Simulation summary

Calculations on InAl2B2Sb4As (space group Imm2) with DFT-PBEsol (remark: doubtful: the gap is so narrow that the bands may be inverted) yield a harmonic mean of the directional hole effective masses of 0.152 m₀.

With HLE16, we obtain for Ge3SiC4 (space group P-6m2) (+2% uniaxial strain along [11-20]) a harmonic mean of the directional hole effective masses of 0.956 m₀.

Calculations on Be2SnGeAs4 (space group I-4) with DFT-PBEsol yield a harmonic mean of the directional hole effective masses of 0.159 m₀.

Calculations on C9H8BrNTe (space group P-1) with rVV10 yield a harmonic mean of the directional hole effective masses of 2.642 m₀, a shear modulus (VRH average) of 5.22 GPa, an E_Hill of 13.61 GPa and a Voigt-Reuss-Hill Poisson ratio ν_VRH of 0.303.

Calculations on Sb4TeSe3I4 (space group P3m1) with TM yield a harmonic mean of the directional hole effective masses of 0.636 m₀.

With DFT-PBEsol, we obtain for lithium nitrate (LiNO3) (space group R-3c) (remark: doubtful) a harmonic mean of the directional hole effective masses of 3.521 m₀.

Calculations on PbSrPBr (space group R3m) (+0.5% uniaxial deformation along [1-100]) with r2SCAN+rVV10 yield a harmonic mean of the directional hole effective masses of 0.813 m₀, a total energy per atom referenced to zero strain of 0.108 meV per atom and a uniaxial stress (tension positive) of 0.248 GPa.

Calculations on Ca3Sc2O6 (space group I4/mmm) with mBJ yield a harmonic mean of the directional hole effective masses of 1.436 m₀.